Computed values

1. near-interface Zn_Si in an a-SiO2/a-InGaZnO4 stack, 2.3 Å into the amorphous SiO2 from interface 1, at a site bonded to 4 O: r2SCAN (remark: one site in one model; shallow levels aren't counted; includes a wider rearrangement of the stack) stable charge with the Fermi level at the VBM of amorphous InGaZnO4 1 e, stable charge with the Fermi level at the CBM of amorphous InGaZnO4 -1 e